Compound; Case; Functional; Remark; Sn IAO charge (ground state) [e]
a-Al2O3 on SnO(001); "Sn atom (bonded to 4 O at 2.17 to 2.25 Å; 6.5 Å into the SnO from the interface) in a stack"; HSE06 on HSE06+D3(BJ) geometries; one small model of the interface; 0.84
amorphous SiO2 on rutile SnO2(101); "Sn atom (bonded to 6 O at 2.04 to 2.09 Å; 6.5 Å into the rutile SnO2 from the interface) in a stack"; HSE06 hybrid DFT; one small model of the interface; 1.77